TlLaSeS (R3m) by r2SCAN+rVV10 shifted to the HSE06 gap -> computed onset energy in excess of the band gap E<sub>g</sub> 0.63 eV, direct optical absorption onset E<sub>onset</sub> at 10 μm⁻¹ 3.50 eV, linear absorption coefficient (direct transitions, 589 nm) 0.00 per μm, ideal solar cell efficiency for a 0.5 μm thick absorber with direct absorption only 3.6 %
CaAgScTe3 (P21/m) by r2SCAN+rVV10 shifted to the HSE06 gap -> computed onset energy in excess of the band gap E<sub>g</sub> 0.45 eV, direct optical absorption onset E<sub>onset</sub> at 10 μm⁻¹ 2.27 eV, linear absorption coefficient (direct transitions, 589 nm) 7.3 per μm, ideal solar cell efficiency for a 0.5 μm thick absorber with direct absorption only 19.6 %
AgGaS<sub>2</sub> (Pmn2<sub>1</sub>) by r2SCAN shifted to the HSE06 gap -> computed onset energy in excess of the band gap E<sub>g</sub> 0.14 eV, direct optical absorption onset E<sub>onset</sub> at 10 μm⁻¹ 2.48 eV, linear absorption coefficient (direct transitions, 589 nm) 5.5 per μm, ideal solar cell efficiency for a 0.5 μm thick absorber with direct absorption only 19.5 %
Sc2InPuO8 (Cmmm) by r2SCAN shifted to the HSE06 gap -> computed onset energy in excess of the band gap E<sub>g</sub> 0.13 eV, direct optical absorption onset E<sub>onset</sub> at 10 μm⁻¹ 3.08 eV, linear absorption coefficient (direct transitions, 589 nm) 0.00 per μm, ideal solar cell efficiency for a 0.5 μm thick absorber with direct absorption only 8.3 %
YScN2 (R-3m) by r2SCAN shifted to the HSE06 gap -> computed onset energy in excess of the band gap E<sub>g</sub> 0.76 eV, direct optical absorption onset E<sub>onset</sub> at 10 μm⁻¹ 1.85 eV, linear absorption coefficient (direct transitions, 589 nm) 17 per μm, ideal solar cell efficiency for a 0.5 μm thick absorber with direct absorption only 13.0 %
Rb<sub>2</sub>NpPuBr<sub>8</sub> (P-1) by r2SCAN+rVV10 shifted to the HSE06 gap -> computed onset energy in excess of the band gap E<sub>g</sub> 0.16 eV, direct optical absorption onset E<sub>onset</sub> at 10 μm⁻¹ 4.13 eV, linear absorption coefficient (direct transitions, 589 nm) 0.00 per μm, ideal solar cell efficiency for a 0.5 μm thick absorber with direct absorption only 2.9 %
CsHgBeF<sub>6</sub> (C2) by r2SCAN shifted to the HSE06 gap -> computed onset energy in excess of the band gap E<sub>g</sub> 0.07 eV, direct optical absorption onset E<sub>onset</sub> at 10 μm⁻¹ 2.06 eV, linear absorption coefficient (direct transitions, 589 nm) 13 per μm, ideal solar cell efficiency for a 0.5 μm thick absorber with direct absorption only 10.3 %
Nb<sub>2</sub>MoO<sub>6</sub> (C2/m) by r2SCAN+U shifted to the HSE06 gap -> computed onset energy in excess of the band gap E<sub>g</sub> 0.11 eV, direct optical absorption onset E<sub>onset</sub> at 10 μm⁻¹ 0.92 eV, linear absorption coefficient (direct transitions, 589 nm) 14 per μm, ideal solar cell efficiency for a 0.5 μm thick absorber with direct absorption only 20.7 %
HfZrPt<sub>2</sub>Sn<sub>2</sub> (Pm) by r2SCAN shifted to the HSE06 gap -> computed onset energy in excess of the band gap E<sub>g</sub> 0.93 eV, direct optical absorption onset E<sub>onset</sub> at 10 μm⁻¹ 2.35 eV, linear absorption coefficient (direct transitions, 589 nm) 0.26 per μm, ideal solar cell efficiency for a 0.5 μm thick absorber with direct absorption only 10.4 %
Na<sub>2</sub>SiP<sub>2</sub> (Ibam) by r2SCAN shifted to the HSE06 gap -> computed onset energy in excess of the band gap E<sub>g</sub> 0.84 eV, direct optical absorption onset E<sub>onset</sub> at 10 μm⁻¹ 2.88 eV, linear absorption coefficient (direct transitions, 589 nm) 0.057 per μm, ideal solar cell efficiency for a 0.5 μm thick absorber with direct absorption only 9.8 %
CuFeBr4 (C2221) by r2SCAN+U+rVV10 shifted to the HSE06 gap -> computed onset energy in excess of the band gap E<sub>g</sub> 0.02 eV, direct optical absorption onset E<sub>onset</sub> at 10 μm⁻¹ 2.03 eV, linear absorption coefficient (direct transitions, 589 nm) 28 per μm, ideal solar cell efficiency for a 0.5 μm thick absorber with direct absorption only 21.2 %
La<sub>2</sub>CuScTe<sub>5</sub> (Cmc2<sub>1</sub>) by r2SCAN+rVV10 shifted to the HSE06 gap -> computed onset energy in excess of the band gap E<sub>g</sub> 0.32 eV, direct optical absorption onset E<sub>onset</sub> at 10 μm⁻¹ 1.32 eV, linear absorption coefficient (direct transitions, 589 nm) 13 per μm, ideal solar cell efficiency for a 0.5 μm thick absorber with direct absorption only 17.7 %
K3Np2O5F2 (I4/mmm) by r2SCAN shifted to the HSE06 gap -> computed onset energy in excess of the band gap E<sub>g</sub> 0.07 eV, direct optical absorption onset E<sub>onset</sub> at 10 μm⁻¹ 2.74 eV, linear absorption coefficient (direct transitions, 589 nm) 0.00 per μm, ideal solar cell efficiency for a 0.5 μm thick absorber with direct absorption only 8.9 %
Na2BeGeAs2 (P3m1) by r2SCAN shifted to the HSE06 gap -> computed onset energy in excess of the band gap E<sub>g</sub> 0.26 eV, direct optical absorption onset E<sub>onset</sub> at 10 μm⁻¹ 2.21 eV, linear absorption coefficient (direct transitions, 589 nm) 6.8 per μm, ideal solar cell efficiency for a 0.5 μm thick absorber with direct absorption only 21.7 %
KRuV<sub>2</sub>O<sub>8</sub> (C2/m) by r2SCAN shifted to the HSE06 gap -> computed onset energy in excess of the band gap E<sub>g</sub> 0.08 eV, direct optical absorption onset E<sub>onset</sub> at 10 μm⁻¹ 2.78 eV, linear absorption coefficient (direct transitions, 589 nm) 0.00 per μm, ideal solar cell efficiency for a 0.5 μm thick absorber with direct absorption only 16.6 %
ordered InSb<sub>0.5</sub>P<sub>0.5</sub> (Cm) by r2SCAN+rVV10 shifted to the HSE06 gap -> computed onset energy in excess of the band gap E<sub>g</sub> 0.29 eV, direct optical absorption onset E<sub>onset</sub> at 10 μm⁻¹ 1.97 eV, linear absorption coefficient (direct transitions, 589 nm) 12 per μm, ideal solar cell efficiency for a 0.5 μm thick absorber with direct absorption only 13.0 %